Simulation summary

formula & symmetry & theory & result \\
\hline
orthorhombic Hf₃SiN & Cmcm & r²SCAN & field gradient Vzz (Si) -0.50 ×10²¹ V/m²; field gradient's asymmetry (Si) 0.71; field gradient Vzz (N) -1.59 ×10²¹ V/m²; field gradient's asymmetry (N) 0.85; quadrupole coupling size (N) 0.787 MHz; highest NQR line (N) 0.758 MHz \\
trigonal YLa₂S₃ & P-3m1 & r²SCAN & field gradient Vzz (La) -1.81 ×10²¹ V/m²; field gradient's asymmetry (La) 0.00; quadrupole coupling size (La) 8.99 MHz; highest NQR line (La) 1.93 MHz; field gradient Vzz (Y) 0.87 ×10²¹ V/m²; field gradient's asymmetry (Y) 0.00 \\
monoclinic MnHgTlCl₅ & C2/c & r²SCAN+U+rVV10 & field gradient Vzz (Tl) 8.43 ×10²¹ V/m²; field gradient's asymmetry (Tl) 0.53; field gradient Vzz (Mn) 1.52 ×10²¹ V/m²; field gradient's asymmetry (Mn) 0.95; quadrupole coupling size (Mn) 12.2 MHz; highest NQR line (Mn) 3.24 MHz \\
tetragonal Ga₃Fe & P4₂/mnm & r²SCAN & field gradient Vzz (Fe) 1.47 ×10²¹ V/m²; field gradient's asymmetry (Fe) 0.11 \\
monoclinic La₆Si₂AsTe₃ & C2/m & r²SCAN+rVV10 & field gradient Vzz (Si) 0.40 ×10²¹ V/m²; field gradient's asymmetry (Si) 0.01; field gradient Vzz (As) 1.32 ×10²¹ V/m²; field gradient's asymmetry (As) 0.62; quadrupole coupling size (As) 9.95 MHz; highest NQR line (As) 5.28 MHz \\
Y3Pd4Sn & Pm & r²SCAN & field gradient Vzz (Sn) -2.22 ×10²¹ V/m²; field gradient's asymmetry (Sn) 0.83 \\
Ga4SnTe7 & Pmn21 & r²SCAN+rVV10 & field gradient Vzz (Sn) -11.7 ×10²¹ V/m²; field gradient's asymmetry (Sn) 0.86 \\
orthorhombic ordered CuGe₀.₇₅Si₀.₂₅O₃ & Pmm2 & r²SCAN+U+rVV10 & field gradient Vzz (Si) -2.32 ×10²¹ V/m²; field gradient's asymmetry (Si) 0.91 \\
triclinic C₃₈H₁₈O₁₂S₂ & P-1 & r²SCAN+rVV10 & field gradient Vzz (S) -0.43 ×10²¹ V/m²; field gradient's asymmetry (S) 0.06; quadrupole coupling size (S) 0.725 MHz; highest NQR line (S) 0.363 MHz \\
orthorhombic Zn₅CoHf₆ & Immm & r²SCAN & field gradient Vzz (Co) 0.44 ×10²¹ V/m²; field gradient's asymmetry (Co) 0.69; quadrupole coupling size (Co) 4.51 MHz; highest NQR line (Co) 0.917 MHz \\
monoclinic SnBa₄I₄ & C2/m & r²SCAN+rVV10 & field gradient Vzz (Sn) 3.03 ×10²¹ V/m²; field gradient's asymmetry (Sn) 0.37 \\
trigonal IrGaYO₆ & P-31c & r²SCAN & field gradient Vzz (O) 6.64 ×10²¹ V/m²; field gradient's asymmetry (O) 0.42; quadrupole coupling size (O) 4.11 MHz; highest NQR line (O) 1.19 MHz \\
triclinic C₈H₅ClN₂O₆ & P-1 & r²SCAN+rVV10 & field gradient Vzz (Cl) 38.4 ×10²¹ V/m²; field gradient's asymmetry (Cl) 0.23; quadrupole coupling size (Cl) 75.8 MHz; highest NQR line (Cl) 38.2 MHz \\
NiRh3Zn6 & P21/m & r²SCAN & field gradient Vzz (Ni) -2.44 ×10²¹ V/m²; field gradient's asymmetry (Ni) 0.03; quadrupole coupling size (Ni) 9.55 MHz; highest NQR line (Ni) 4.77 MHz \\
hexagonal Be₂Ni₃Y & P6/mmm & r²SCAN & field gradient Vzz (Be) -0.31 ×10²¹ V/m²; field gradient's asymmetry (Be) 0.00; quadrupole coupling size (Be) 0.399 MHz; highest NQR line (Be) 0.200 MHz \\
orthorhombic SnAlLa₄O & Cmcm & r²SCAN & field gradient Vzz (O) 3.32 ×10²¹ V/m²; field gradient's asymmetry (O) 0.01; quadrupole coupling size (O) 2.06 MHz; highest NQR line (O) 0.617 MHz \\
C24H40N2Si2 & P-1 & r²SCAN+rVV10 & field gradient Vzz (N) -9.33 ×10²¹ V/m²; field gradient's asymmetry (N) 0.21; quadrupole coupling size (N) 4.61 MHz; highest NQR line (N) 3.70 MHz; field gradient Vzz (Si) 1.49 ×10²¹ V/m²; field gradient's asymmetry (Si) 0.43 \\
monoclinic Mo₂AlNaO₈ & C2/c & r²SCAN & field gradient Vzz (Na) 0.56 ×10²¹ V/m²; field gradient's asymmetry (Na) 0.42; quadrupole coupling size (Na) 1.40 MHz; highest NQR line (Na) 0.719 MHz; field gradient Vzz (Al) 0.66 ×10²¹ V/m²; field gradient's asymmetry (Al) 0.27 \\
monoclinic V₂BaF₈ & C2/m & r²SCAN+U & field gradient Vzz (Ba) 1.50 ×10²¹ V/m²; field gradient's asymmetry (Ba) 0.28; quadrupole coupling size (Ba) 8.54 MHz; highest NQR line (Ba) 4.33 MHz; field gradient Vzz (V) 8.55 ×10²¹ V/m²; field gradient's asymmetry (V) 0.27 \\
tetragonal NiCr & P4/mmm & r²SCAN & field gradient Vzz (Cr) -1.31 ×10²¹ V/m²; field gradient's asymmetry (Cr) 0.00; quadrupole coupling size (Cr) 4.74 MHz; highest NQR line (Cr) 2.37 MHz; field gradient Vzz (Ni) -0.79 ×10²¹ V/m²; field gradient's asymmetry (Ni) 0.09 \\
chalcopyrite ZnSnAs2 & I-42d & r²SCAN+rVV10 & field gradient Vzz (Zn) -0.24 ×10²¹ V/m²; field gradient's asymmetry (Zn) 0.00; quadrupole coupling size (Zn) 0.710 MHz; highest NQR line (Zn) 0.213 MHz; field gradient Vzz (Sn) 0.39 ×10²¹ V/m²; field gradient's asymmetry (Sn) 0.00 \\
Ag2MnTi2S6 & P-31m & r²SCAN & field gradient Vzz (Ag) -1.61 ×10²¹ V/m²; field gradient's asymmetry (Ag) 0.00; field gradient Vzz (Mn) 0.56 ×10²¹ V/m²; field gradient's asymmetry (Mn) 0.25; quadrupole coupling size (Mn) 4.43 MHz; highest NQR line (Mn) 1.31 MHz \\
K2MnPO3F4 & P21/c & r²SCAN+U & field gradient Vzz (P) 7.93 ×10²¹ V/m²; field gradient's asymmetry (P) 0.54 \\
tetragonal In₅CrZr & P4/mmm & r²SCAN & field gradient Vzz (Zr) -1.39 ×10²¹ V/m²; field gradient's asymmetry (Zr) 0.00; quadrupole coupling size (Zr) 5.94 MHz; highest NQR line (Zr) 1.78 MHz; field gradient Vzz (Cr) 0.31 ×10²¹ V/m²; field gradient's asymmetry (Cr) 0.00 \\